Calculated properties

Crystal, Symmetry, Functional, Density of electronic states g(E) within roughly 0.2 eV on either side of the Fermi level [states/eV per atom], Voigt–Reuss–Hill shear modulus [GPa], Young's modulus (Voigt–Reuss–Hill average) [GPa], Elastic constant C11 [GPa], Elastic constant C12 [GPa], Elastic constant C13 [GPa]
BaLaTi2S5, P4/mmm, PBEsol, 0.386, 41.36, 105.9, 185.3, 67.62, 32.60